DFT results

- Al2AgSrSi (Imm2): PET-MAD-S 1.6 (machine-learned potential) bulk modulus K 67 GPa
- IrAl2 (P-62m): PBEsol bulk modulus K 183 GPa
- Zr3PbSrO8 (Cm): LC-ωPBE bulk modulus K 102 GPa
- Li4SiGeS6 (Cm): PET-MAD-S 1.6 (machine-learned potential) bulk modulus K 39 GPa
- ZnSiO3 ilmenite: PBEsol bulk modulus K 207 GPa; vs experiment: bulk modulus = 216 GPa (ilmenite, static compression XRD)
- K2TlCl3 (Immm): HSE06 bulk modulus K 18 GPa
- Ti2ZnMgO6 (R3): PBEsol bulk modulus K 181 GPa
- FeRbO6I (P312): PBEsol bulk modulus K 57 GPa
- KRbCl4 (P-1): PET-MAD-S 1.6 (machine-learned potential) bulk modulus K 13 GPa
- Hf2Co4Ga3 (C2/m): PET-OMat-S (machine-learned potential) bulk modulus K 143 GPa
- Ga2In2P3As (Cmm2): HSE06 (remark: doubtful: the result may have an error that comes from the set-up or the analysis) bulk modulus K 79 GPa
- InKS (Cmcm): PET-OMAD-S (machine-learned potential) bulk modulus K 24 GPa
- La8AsP2NS3 (C2/m): PET-OMat-S (machine-learned potential) bulk modulus K 68 GPa
- ZnBeMgTe3 (P3m1): MACE-MPA-0 (machine-learned potential) bulk modulus K 51 GPa
- Ca4PdN2 (Cmcm): PBEsol bulk modulus K 67 GPa
- MnNa2H6 (Fm-3m): r2SCAN bulk modulus K 23 GPa
- Hf2FeLiO6 (R3): HSE06 bulk modulus K 148 GPa
- BiSbSSe2 (Pm): PET-OMat-S+D3(BJ) (machine-learned potential) bulk modulus K 36 GPa
- In2AsSb (I-42d): GAM bulk modulus K 34 GPa
- Nb4Fe2NiPtSn4 (I-4): MACE-MPA-0 (machine-learned potential) bulk modulus K 176 GPa
- In2Au5Pd (Pbam): PBEsol bulk modulus K 148 GPa
- Li2SeI6 (R-3): rVV10 bulk modulus K 19 GPa
- Sn2Ni3Au2 (R-3m): PBEsol bulk modulus K 150 GPa
- Mo2Nb (I4/mmm): optPBE-vdW bulk modulus K 228 GPa